Cd6 S1 Se3 Te2 [C2] by DFT (PBEsol) → electron band mass 0.05 mₑ
K3 Sb1 Se3 [R3m] by MS2 (remark: doubtful) → electron band mass 0.67 mₑ
Al4 In2 P5 Sb1 [P3m1] by TASK → electron band mass 0.37 mₑ
Hf2Nb3V3S12 [P1] by DFT (r2SCAN) → electron band mass 0.98 mₑ
ordered Ba0.5Sr0.5As [P-6m2] by OFR2 (remark: doubtful: the gap is so narrow that the bands may be inverted) → electron band mass 0.20 mₑ
Ba2Ca4HfO8 (barium calcium hafnium oxide) [I4/mmm] by HLE17 → electron band mass 0.85 mₑ
Ge1 Mg2 O6 Sn1 [C2/m] by DFT (r2SCAN) → electron band mass 0.29 mₑ
S1 Te2 Zn3 [C222] by DFT (r2SCAN) → electron band mass 0.11 mₑ
CsScS2 (cesium scandium sulfide) [R-3m] by TASK → electron band mass 0.70 mₑ
Ga2 In2 S1 Se2 Te1 [Cm] by r²SCAN+D3(BJ) → electron band mass 0.16 mₑ
P2 S1 Se1 Te2 [P-1] by DFT (r2SCAN) (remark: doubtful) → electron band mass 0.66 mₑ
InGaAl2Sb4 [Pmm2] by DFT (PBEsol) → electron band mass 0.12 mₑ
Mg3CdO4 [P-43m] by DFT-LDA → electron band mass 0.28 mₑ
RbNaCa2P2 (rubidium sodium calcium phosphide) [P4mm] by optB88-vdW (remark: doubtful) → electron band mass 0.60 mₑ
HfSeH2 [R-3m] by rev-vdW-DF2 → electron band mass 0.45 mₑ
Hg1 Mg1 Sb4 Si2 [I-4] by DFT (PBEsol) (remark: doubtful: the gap is so narrow that the bands may be inverted) → electron band mass 0.03 mₑ
Br2 Cl4 Hf1 K2 [I4/m] by optB88-vdW (remark: doubtful) → electron band mass 1.90 mₑ
InAl4PAs4 [R3m] by DFT (r2SCAN) → electron band mass 0.34 mₑ
Ga2Al3P3As2 [R3m] by r²SCAN+rVV10 → electron band mass 0.35 mₑ
intermetallic LiTiIrSn [F-43m] by mBEEF → electron band mass 0.92 mₑ
As1 Ba1 O6 Sc1 Sr1 [F-43m] by DFT (r2SCAN) → electron band mass 0.56 mₑ
NaAlS2 (sodium aluminum sulfide) [I-4m2] by DFT (PBEsol) → electron band mass 0.26 mₑ
Al1 In3 P3 Sb1 [Cm] by HLE16 → electron band mass 0.10 mₑ
AgAlTe2 [P-4m2] by rVV10 → electron band mass 0.06 mₑ
Rb4SnPbAs4 (rubidium tin lead arsenide) [I222] by DFT (PBEsol) → electron band mass 0.16 mₑ
MgZnK2F6 [Fm-3m] by vdW-DF3-opt1 → electron band mass 0.52 mₑ
CuInSiTe4 [I-4] by hybrid DFT (HSE06) (remark: doubtful) → electron band mass 0.25 mₑ
Sc2PbTiO6 [R3] by LDA+U → electron band mass 3.33 mₑ
ordered MgSe0.4Te0.6 [I-4m2] by r²SCAN+D4 → electron band mass 0.22 mₑ
Al2 As3 In2 Sb1 [Pmm2] by DFT (r2SCAN) → electron band mass 0.08 mₑ
diphosphorus trisulfide [Pnma] by rVV10 → electron band mass 0.36 mₑ
CsIn4I5 (cesium indium iodide) [I4/m] by r²SCAN+rVV10 → electron band mass 0.44 mₑ